Computed values

Task: estimate the r²SCAN result for Y3NpPu2N6 in C2/m.
Answer: ⟨q_Bader⟩(Y) 1.90 e, ⟨q_Bader⟩(Np) 1.85 e, ⟨q_Bader⟩(Pu) 1.73 e and ⟨q_Bader⟩(N) -1.83 e

Q: What does r²SCAN give for Sr3Pd4Sn4 in C2/m?
A: The ⟨q_Bader⟩(Sr) is 1.43 e, the ⟨q_Bader⟩(Pd) is -0.89 e and the ⟨q_Bader⟩(Sn) is -0.18 e.